Calculated properties

Formula; System; Theory; Remark; Result
polar Pca2₁ ZrO₂ containing Na on 6.25% of cation sites together with compensating O-site vacancies on 4.69% of O sites; stress-free, Zr₃₀Na₂O₆₁ SQS supercell, one configuration; DFT (PBEsol); not checked against measurements; calculated E_gap (counting any defect levels) 3.59 eV
Si adatom on Rh(110); -; transition-state theory on RPBE with PBEsol's prefactor; the same calculation in r2SCAN+rVV10 missed its lab check on barriers; "site-to-site jump frequency per path along the second-easiest direction at 25 °C 1.1e-09 s⁻¹; site-to-site jump frequency per path along the second-easiest direction at 100 °C 2.3e-05 s⁻¹; site-to-site jump frequency per path along the second-easiest direction at 250 °C 2.0 s⁻¹; site-to-site jump frequency per path along the second-easiest direction at 400 °C 1100 s⁻¹"